crystal & case & theory & remark & result \\
\hline
2×1-reconstructed Si(001) with all other surface sites terminated by H & reaction Br* + H* → HBr(g) (recombinative desorption) at facing atoms of two dimer rows (Si-Br and Ge-H), simulation box cross-sectional area: 2.36 nm2 & r2SCAN+rVV10 & - & outward dipole of the supercell after the reaction and removal of any gaseous by-product, minus that of the pre-reaction surface 0.11 e Å \\
OH/H2O-terminated AlN(0001) (3:1 ratio, all topmost Al sites occupied) & etch step *Al + *OH + HCl(g) + H2O(g) → *Al-Cl + H2O(g) + H2O(g) (HCl turning OH into H2O, with H2O as the proton's relay), simulation box with 1.00 nm² in-plane area & r2SCAN+rVV10 & other bonds change too; the polar slab has an unscreened field; the product has a lower form; the surface is metastable, as it has a lower form & Δμ⊥ per cell (outward positive, post-step minus pre-step surface, any gas product gone) 0.01 e Å \\